Computed values

crystal & space group & theory & result \\
\hline
Cu2NiGeO4 & P2/m & r2SCAN+U & Neel temperature 22 K; T$_{MF}$ 38 K; paramagnetic Curie temperature θ$_p$ -1.8 K; energy width of the spin-wave spectrum 17 meV; maximum magnon velocity 4.0 km/s; minimum spin-wave velocity 0.82 km/s \\
barium titanium oxide (BaTi$_8$O$_{16}$) & C2/c, No. 15 & r2SCAN+U & elastic stiffness C44 78.9 GPa; elastic stiffness C55 38.3 GPa; elastic stiffness C66 69.2 GPa; elastic stiffness C15 23.6 GPa; elastic stiffness C25 -2.5 GPa; elastic stiffness C35 -11.7 GPa \\